Computed values

the gas-phase reaction Al(OMe)3 → Al(OMe)2 + OMe | ωB97M(2)//PBE0-D3(BJ) (remark: not checked against measurements) | reaction enthalpy for bond cleavage at 298 K 472.5 kJ/mol